## Ti₃Pd₅/3C-SiC(110) metal-semiconductor junction
r2SCAN meta-GGA results
specific interfacial energy: 2.13 J/m2

## YIr₂/Ge(100) metal-semiconductor junction
r2SCAN meta-GGA results
specific interfacial energy: 0.37 J/m2

## PtSn₂/Ge(111) metal-semiconductor junction
r2SCAN meta-GGA results
specific interfacial energy: 0.63 J/m2

## ScSi/InAs(100) metal-semiconductor junction
r2SCAN meta-GGA results
specific interfacial energy: -0.77 J/m2

## NbRh on Cd2SeTe(001)
r2SCAN meta-GGA results
specific interfacial energy: 0.75 J/m2

## PdAs₂/Ge(100) metal-semiconductor junction
r2SCAN meta-GGA results
specific interfacial energy: 0.80 J/m2

## Eu/CdS(101̄0) metal-semiconductor junction
r2SCAN meta-GGA results
specific interfacial energy: -5.45 J/m2

## PtSn₄/SiGe(100) metal-semiconductor junction
r2SCAN meta-GGA results
specific interfacial energy: 0.63 J/m2

## ScPd₂Ga/β-Ga₂O₃(001) metal-semiconductor junction
r2SCAN meta-GGA results
specific interfacial energy: -0.57 J/m2

## ScIn₃/Si(111) metal-semiconductor junction
r2SCAN meta-GGA results
specific interfacial energy: 0.52 J/m2

## NbCr2 on diamond(001)
r2SCAN meta-GGA results
specific interfacial energy: 3.47 J/m2

## La2Ni3 on InAlP2(110)
r2SCAN meta-GGA results
specific interfacial energy: -2.23 J/m2

## V₃Si/Si(100) metal-semiconductor junction, with interfacial Ag
r2SCAN meta-GGA results
specific interfacial energy: 1.22 J/m2

## W₅Si₃/AlN(101̄0) metal-semiconductor junction
r2SCAN meta-GGA results
specific interfacial energy: 2.73 J/m2

## Ru₂B₃/InGaP₂(001) metal-semiconductor junction
r2SCAN meta-GGA results
specific interfacial energy: 1.15 J/m2

## RhSn2 on ZnO(0001)
r2SCAN meta-GGA results
specific interfacial energy: 1.06 J/m2

## NbAl₃/GaN(101̄0) metal-semiconductor junction
r2SCAN meta-GGA results
specific interfacial energy: 1.19 J/m2

## HfIr3 on AlGaN2(0001)
r2SCAN meta-GGA results
specific interfacial energy: 1.91 J/m2

## Ni5Ga3 on SiGe(110)
r2SCAN meta-GGA results
specific interfacial energy: 0.53 J/m2

## ScB₂/InAlP₂(110) metal-semiconductor junction
r2SCAN meta-GGA results
specific interfacial energy: 0.80 J/m2

## TiCu on Ga2AsSb(110)
r2SCAN meta-GGA results
specific interfacial energy: 0.20 J/m2

## Mg₂Er/Si(111) metal-semiconductor junction
r2SCAN meta-GGA results
specific interfacial energy: -0.25 J/m2

## TaV₂/β-Ga₂O₃(2̄01) metal-semiconductor junction
r2SCAN meta-GGA results
specific interfacial energy: -2.00 J/m2

## Al/GaN(0001̄) metal-semiconductor junction
r2SCAN meta-GGA results
specific interfacial energy: -1.44 J/m2

## LaH₂/Si(111) metal-semiconductor junction
r2SCAN meta-GGA results
specific interfacial energy: -0.06 J/m2

## VNi2 on GaN(0001)
r2SCAN meta-GGA results
specific interfacial energy: 1.77 J/m2

## NbB on InAlP2(001)
r2SCAN meta-GGA results
specific interfacial energy: 1.15 J/m2

## ScRh3 on Ge(111)
r2SCAN meta-GGA results
specific interfacial energy: -0.22 J/m2

## HfSi/Si(111) metal-semiconductor junction, with interfacial Pt
r2SCAN meta-GGA results
specific interfacial energy: 0.60 J/m2

## NbGe₂/AlSb(001) metal-semiconductor junction
r2SCAN meta-GGA results
specific interfacial energy: 1.29 J/m2

## RhGe/GaSb(100) metal-semiconductor junction
r2SCAN meta-GGA results
specific interfacial energy: 0.68 J/m2

## LaGe/H-terminated diamond(110) metal-semiconductor junction
r2SCAN meta-GGA results
specific interfacial energy: 0.24 J/m2